Compound  Symmetry  Case  Method  Remark  Result
wurtzite AlN  P63mc  Ge on Al's site, charge 0, spin 1/2, about Cs symmetry, nucleus: Al with 4 N at 1.89 to 1.90 Å, 5.2 Å from the atom with the most spin  PBEsol on HSE06 geometries  this charge is never the stable one  quadrupole coupling eQVzz/h of ²⁷Al 1.67 MHz; net spin on the atom (in its Voronoi cell) 0.003 electrons
alpha-Al2O3  #167  Ga_Al, charge -1, spin 1/2, about C3 symmetry, nucleus: Al with 6 O at 1.85 to 1.99 Å, 4.92 Å from the atom with the most spin, mean of 3 alike  HSE06  this charge is never the stable one  quadrupole coupling eQVzz/h of ²⁷Al 2.25 MHz; field-gradient asymmetry η 0.44; net spin on the atom (in its Voronoi cell) 0.001 electrons; net s spin on the atom (in its PAW sphere) 0.001 electrons